With AM05, we obtain for Ir₂VZn (No. 123) (at a pressure of 4 GPa) a cell volume per atom of 13 Å³/atom.
With DFT (PBEsol), we obtain for ordered CuGa₀.₅Al₀.₅O₂ (No. 51) (remark: doubtful) a direction-averaged lattice contribution to the thermal conductivity at 300 K of 24.87 W m-1 K-1 and a κl,avg (300 K, no isotope scattering) of 25.27 W m-1 K-1.
Calculations on zinc fluorozirconate (ZnZrF₆) (No. 148) with r2SCAN+D3(BJ) (remark: without LO-TO splitting) yield a maximum zone-center phonon frequency (no LO-TO splitting) of 633 cm^-1.
Calculations on ordered Cd₀.₇₅Hg₀.₂₅S₀.₇₅Se₀.₂₅ (No. 160) with DFT-LDA (remark: without LO-TO splitting) yield a maximum zone-center phonon frequency (no LO-TO splitting) of 283 cm^-1.